r²SCAN+rVV10 run on Tl₂MoO₄ (thallium(I) molybdate) in P1̄ finished: formation enthalpy = -1.67 eV/atom
PBEsol run on Sr2Mg2In in Immm finished: formation enthalpy = -0.20 eV/atom
HSE06 run on Cu₂NiMnO₆ in R3 finished: formation enthalpy = -0.93 eV/atom
r²SCAN run on Sc₄N₃H in Pm3̄m finished: formation enthalpy = -1.65 eV/atom
r²SCAN run on MgNb₂H₄ in R3̄m finished: formation enthalpy = -0.15 eV/atom
rev-vdW-DF2 run on SrPb₂As₂ in R3̄m finished: formation enthalpy = -0.57 eV/atom
r²SCAN+rVV10 run on Li₃AgNb₄O₁₂ in R3 finished: formation enthalpy = -2.63 eV/atom
r²SCAN run on ThAgSbO in P4/nmm finished: formation enthalpy = -1.90 eV/atom
optB86b-vdW run on Tl5BiO4 in C2/m finished: formation enthalpy = -0.77 eV/atom
r²SCAN run on Mo₂Ga₂C in P6₃/mmc finished: formation enthalpy = -0.15 eV/atom
r²SCAN run on Li₂Mo₃Ir₁₅ in C2/m finished: formation enthalpy = -0.26 eV/atom
r²SCAN run on LiSrN in P4₂/mmc finished: formation enthalpy = -0.61 eV/atom
r²SCAN run on BiO₂ (bismuth tetroxide) in C2/c finished: formation enthalpy = -1.10 eV/atom
PBE run on VRe₂B₄ in Immm finished: formation enthalpy = -0.40 eV/atom
PBEsol run on LiCuSb in F-43m finished: formation enthalpy = -0.31 eV/atom
r²SCAN run on AgGa in Pnma finished: formation enthalpy = 0.02 eV/atom
r²SCAN run on CaBe₂P₂ in P3̄m1 finished: formation enthalpy = -0.86 eV/atom
r²SCAN run on Sr₃SnSe₂S₂ in Fmm2 finished: formation enthalpy = -1.91 eV/atom
r²SCAN run on LuY₄In₃ in Cmcm finished: formation enthalpy = -0.51 eV/atom
r²SCAN run on KLaCdO3 in R3m finished: formation enthalpy = -2.30 eV/atom
r²SCAN run on NaGe6As6 in C2/m finished: formation enthalpy = -0.10 eV/atom
r²SCAN+rVV10 run on Ba₂HfTe₂Se₂ in Pnma finished: formation enthalpy = -1.76 eV/atom
r²SCAN+rVV10 run on Ruddlesden-Popper barium orthoplumbate finished: formation enthalpy = -2.28 eV/atom
PBEsol run on SrY3Pd4 in Im-3m finished: formation enthalpy = -0.74 eV/atom
PBEsol run on CsBi₂F₇ in Cmmm finished: formation enthalpy = -2.53 eV/atom
r²SCAN run on BaCaLaH₇ in P3m1 finished: formation enthalpy = -0.63 eV/atom
r²SCAN run on Li5Rh2AlSi2 in R3m finished: formation enthalpy = -0.52 eV/atom
r²SCAN+rVV10 run on LuAgSe₂ in I4₁md finished: formation enthalpy = -1.32 eV/atom
r²SCAN+D4 run on Si₂CN₂H₂ in Cmc2₁ finished: formation enthalpy = -0.77 eV/atom
r²SCAN run on AlPN2 in P21 finished: formation enthalpy = -0.85 eV/atom
r²SCAN+rVV10 run on NdOs₂Ir₂B₄ in P4̄ finished: formation enthalpy = -0.52 eV/atom
optB86b-vdW run on Ba₂BrF₂ in P4mm finished: formation enthalpy = -3.08 eV/atom